Task: estimate the HSE06-D3(BJ)//r²SCAN+rVV10 result for the reaction Ca* + AlCl3(g) → [1 Al in Ca's place, with 1 Cl adsorbed]* + CaCl2(g) at a top Ca atom (originally bonded to 5 O) on unpassivated CaO(100) surface (in-plane supercell area: 1.37 nm2) (remark: not checked against measurements).
Answer: reaction energy of the conversion -1.14 eV

Task: estimate the B2GP-PLYP-D3(BJ)//ωB97X-D3(BJ) result for gaseous CH2NH2 (name: aminomethyl radical) (remark: the ion is at best metastable).
Answer: adiabatic electron affinity -0.63 eV

Q: What does PBE0-D3(BJ)/SMD//B3LYP-D4 give for the aqueous cleavage of the Si-Si bond of Si(SiH3)(OH)2-SiH3 (a cluster model of silicon) by OH⁻ with N(CH3)4⁺ (3 further explicit waters, etchant at 1 mol/L, its parts already together, associative path) (remark: this method missed its lab check; in ωB97M-V/SMD it lies below a neighboring minimum, so is no barrier from that side)?
A: The Gibbs energy of the second transition state relative to the separated reactants (Si-Si breaks, 25 °C) is 3.2 kJ/mol.

Task: estimate the HSE06 hybrid DFT result for antisite Zn on the Ga sublattice neighboring an Al-on-Ga substitution in indium gallium zinc oxide InGaZnO<sub>4</sub> (P2/m) (Ga and Zn ordered in rows, charge 0, spin 1/2, about Cs symmetry, nucleus: O with 1 Al at 1.93 Å and 3 Zn at 1.99 to 2.00 Å, 2.51 Å from the atom with the most spin).
Answer: isotropic ¹⁷O hyperfine coupling a -17.2 MHz, axial ¹⁷O hyperfine coupling b (A∥ = a + 2b) -18.5 MHz, quadrupole coupling eQVzz/h of ¹⁷O -2.80 MHz, field-gradient asymmetry η 0.01, net spin on the atom (in its Voronoi cell) 0.106 electrons and net s spin on the atom (in its PAW sphere) 0.003 electrons

Task: estimate the r²SCAN + harmonic transition-state theory result for an unsaturated bond on a Si atom bonded to three N atoms, close to the interface of Si<sub>3</sub>N<sub>4</sub> on the polar faces of GaN (5.1 Å into the amorphous Si3N4 from interface 2, the N face, (000-1), of GaN against Si3N4, total charge 0, reaction: Si• + HF → Si-F + H) (remark: one path at one site in one model; a higher saddle may be missing; more than one step, with one saddle converged; only H's modes are counted; no tunnelling; not checked against measurements).
Answer: kinetic isotope effect on the reverse rate, hydrogen over deuterium (at 125 °C) 1.3 and kinetic isotope effect on the reverse rate, hydrogen over deuterium (at 400 °C) 1.4

Task: estimate the HSE06 (relaxed in HSE06) result for an O vacancy in amorphous In-Ga-Zn oxide (In:Ga:Zn = 2:1:3) (162-atom sample no. 3) (remark: a learned potential made the glass; not checked against measurements; the RPA puts such levels lower in energy; corrected for the glass's own relaxation).
Answer: transition level below conduction band (+2/0, between each charge's most stable site) -0.61 eV

Task: estimate the DD-RSH-CAM result for a Pt-on-Al substitution in CuAu-ordered Ga<sub>0.5</sub>Al<sub>0.5</sub>As (chemically ordered alloy).
Answer: zero phonon line (electron capture at charge 0) 1.18 eV, relaxation energy (electron capture at charge 0) 0.19 eV, mean phonon energy (electron capture at charge 0) 25 meV, classical barrier to nonradiative capture (electron capture at charge 0) 1.31 eV, emission peak if radiative (electron capture at charge 0) 0.99 eV and emission width at 300 K (electron capture at charge 0) 0.24 eV

Q: What does PBE0-D3(BJ)//ωB97X-D3(BJ) give for the reaction NiOF(g) + e⁻ → NiO⁺(g) + F(g) + 2e⁻ (remark: not checked against measurements)?
A: The thermochemical threshold energy at 0 K is 13.62 eV.

Q: What does LAK ΔSCF on r²SCAN geometries give for an O atom (bonded to 3 Al at 1.85 to 1.86 Å; 4.0 Å into the amorphous Al2O3 from the electrode's outer plane) in a stack of a-Al<sub>2</sub>O<sub>3</sub> between tungsten (110) contacts (remark: atoms' shifts narrowly missed their lab check; one small model of the interface; the stack has a lower, rebuilt form; the shift's zero is unsure by a few tenths of an eV)?
A: The core-level O 1s binding-energy shift (relative to the mean line 3 to 5.5 Å from the metal in the amorphous Al2O3) is -0.11 eV.

Q: What does PBEsol on rescaled r²SCAN geometries give for a free-standing wire, 1.23 nm across and running along [10-10], of tantalum nitride TaN (P-6m2) (wire stoichiometry Ta<sub>28</sub>N<sub>28</sub>, 56 atoms in the 1D unit cell)?
A: The largest atomic magnetic moment is 0.14 μB, the lowest atomic magnetic moment (negative if opposed to the largest) is -0.06 μB and the net sum of the atomic magnetic moments (per 56-atom cell) is 0.46 μB.

Q: What does HSE06-D3(BJ)//r²SCAN+rVV10 give for the reaction butanal → C4H8O(CH3)* (in which the surface's Si-C bond parts, with what it took from the surface in brackets) on methylated amorphous SiO<sub>2</sub> with 2.8 Si-CH<sub>3</sub>/nm² and 1.4 OH/nm² (model of SiOCH) (1.45 nm² periodic slab model) (remark: not checked against measurements; one patch of a glass that a learned potential made; the slab may have a lower form)?
A: The reaction energy (from the separated reactants to the adsorbed products) is -1.68 eV.

Task: estimate the ωB97M(2)//PBE0-D3(BJ) result for the gas-phase reaction SnH3I → SnH2 + HI (remark: not checked against measurements).
Answer: reaction enthalpy at 298 K 186.0 kJ/mol

Q: What does r²SCAN+rVV10 give for rock salt Al0.83Sc0.17N with Gd on 4.17% of the cation sites (stress-free, one quasi-random Al38Sc8Gd2N48 cell) (remark: this method missed its lab check)?
A: The energy relative to the wurtzite phase is 271.7 meV per formula unit.

Q: What does PBEsol ΔSCF on r²SCAN+rVV10 geometries give for a surface N atom (bonded to 3 Al, and to C of the adsorbate; 0.2 Å above the adsorbate-free surface's top heavy atom) beside intact adsorbed acetylacetone (enol) on bare AlN(10-10) (coverage 1.08 per nm²) (remark: its lab check passed, but had no case like this; at best metastable, as a reacted form is lower)?
A: The core-level N 1s binding energy (from the vacuum level of the adsorbate-free surface, calibrated to one measured line) is 402.76 eV and the core-level N 1s binding-energy shift (relative to the substrate's own line) is 1.41 eV.

Task: estimate the rev-vdW-DF2 result for Rh(111) with one Rh atom 4.3 Å below the surface replaced by Al (remark: this method missed its lab check on pure metals).
Answer: substitution energy (Al taken from solid Al, Rh returned to solid Rh) -1.66 eV

Task: estimate the rev-vdW-DF2//r²SCAN+rVV10 result for the reaction MoCl5 → MoCl5* (between the inhibitors) at a full inhibitor layer of pivalic acid (bound by tBuCOOH → C5H9O* + O* + ½ H2; 2.6 per nm²) on bare Mo(110) (1.54 nm² cell) (remark: not checked against measurements; the adsorbed precursor is ionized, so this holds only at about one per cell; the top may be a constrained point on the way into the layer).
Answer: activation barrier (from the adsorbed state) 0.46 eV

Task: estimate the rev-vdW-DF2//r²SCAN+rVV10 result for SiH3(NMe2) adsorbed on a free monolayer of MoS2, with one top S in 16 missing (molecularly adsorbed at 0.72 per nm²) (remark: not checked against measurements).
Answer: adsorption energy (negative if bound) -0.47 eV

Q: What does r²SCAN+rVV10 give for tetragonal (P42/nmc) ZrO2 with Y on 6.25% of the cation sites and compensating vacancies on 1.56% of the O sites (clamped to the polar phase's (001) plane at -1% biaxial strain, in its own lowest orientation, one quasi-random Zr30Y2O63 cell) (remark: this method missed its lab check)?
A: The energy relative to the polar Pca21 film is -2.2 meV per formula unit.

Task: estimate the ωB97M-V/SMD//B3LYP-D4 result for the aqueous cleavage of the Si-O bond of SiF3-OSi(OH)3 (a cluster model of SiO2) by OH⁻ with N(CH3)4⁺ (3 further explicit waters, etchant at 1 mol/L, its parts already together, associative path) (remark: this method missed its lab check).
Answer: gas-phase electronic part of the Gibbs energy barrier at 25 °C 174.9 kJ/mol, continuum solvation part of the Gibbs energy barrier at 25 °C -105.9 kJ/mol, zero-point part of the Gibbs energy barrier at 25 °C -8.1 kJ/mol, thermal enthalpy part of the Gibbs energy barrier at 25 °C -7.7 kJ/mol and entropic (-TΔS) part of the Gibbs energy barrier at 25 °C 16.1 kJ/mol

Q: What does PBEsol on r²SCAN+rVV10 geometries give for Zr in place of Hf at the 180° domain wall on (100) in polar orthorhombic (Pca21) HfO2 (with the tetragonal pattern kept and the polar layers in register, charge 0, defect at (0.5, 0, 0.5) of the non-polar parent's cell, one defect per 51 Å² of wall) (remark: not checked against measurements)?
A: The size of its energy difference between the two domains is 0.000 eV.

Q: What does HSE06+D3(BJ)//r²SCAN+rVV10 give for a 4-atom Ti cluster on Si(111), with one CH3 on each top Si atom (unreacted with the surface) (remark: the same calculation in r2SCAN+rVV10 missed its lab check; a much lower form may have been missed; rests on an intact structure that is metastable against reacting with the surface; the program warned about an electronic state; the flat form may be barely stable, or a saddle)?
A: The energy of the heaped or upright form less the flat-lying form is -2.25 eV.

Q: What does transition-state theory with Eckart tunneling on ωB97M-V//ωB97X-D3(BJ) give for the gas-phase ligand-exchange reaction Si(CH<sub>3</sub>)<sub>4</sub> + AlH<sub>3</sub> → SiH(CH<sub>3</sub>)<sub>3</sub> + AlH<sub>2</sub>(CH<sub>3</sub>) (remark: not checked against measurements)?
A: The log10 of the rate constant in cm³ molecule⁻¹ s⁻¹ (100 °C, high-pressure limit) is -26.6, the log10 of the rate constant in cm³ molecule⁻¹ s⁻¹ (200 °C, high-pressure limit) is -23.9, the log10 of the rate constant in cm³ molecule⁻¹ s⁻¹ (300 °C, high-pressure limit) is -22.1 and the log10 of the rate constant in cm³ molecule⁻¹ s⁻¹ (400 °C, high-pressure limit) is -20.8.

Q: What does PBEsol on r²SCAN+rVV10 geometries give for O on the N site at the 180° domain boundary on the (21-30) plane in wurtzite AlN (charge state +1, one defect per 81 Å² of an IDB* kinked every 2½ cells, wall step displacing the kinks, -2% biaxial strain perpendicular to the polarization) (remark: not checked against measurements; uncorrected for its images' field, which can attract the wall)?
A: The binding energy to the wall (positive if they attract) is 0.156 eV and the size of its energy difference between the two domains is 0.000 eV.

Task: estimate the DFT (PBEsol) result for Ba3Sn2O7 (I4/mmm).
Answer: static permittivity (at 0 K) 20